{"compound": "Ta36Os8C35", "space_group": "P-3", "system": "no spin", "method": "r²SCAN", "enthalpy of formation [eV per atom]": -0.57}
{"compound": "Cr₃Si₄O₁₂", "space_group": "P2₁", "method": "r2SCAN+U+rVV10", "enthalpy of formation [eV per atom]": -2.73}
{"compound": "AlGe", "space_group": "Pmma", "method": "r²SCAN", "enthalpy of formation [eV per atom]": 0.02}
{"compound": "Ni₃NbP₃", "space_group": "P6₃/mmc", "method": "r2SCAN+rVV10", "enthalpy of formation [eV per atom]": -0.54}
{"compound": "RuHfCu₂S₅", "space_group": "P6₃/mmc", "method": "r2SCAN+rVV10", "enthalpy of formation [eV per atom]": -0.67}
{"compound": "TaAu₄F₅", "space_group": "P2₁/m", "system": "non-spin-polarized", "method": "r²SCAN", "enthalpy of formation [eV per atom]": -2.03}
{"compound": "ZnCoVTi₂Si", "space_group": "P-4m2", "method": "r²SCAN", "enthalpy of formation [eV per atom]": -0.41}
{"compound": "GeS₃", "space_group": "C2", "method": "r2SCAN+rVV10", "enthalpy of formation [eV per atom]": -0.28}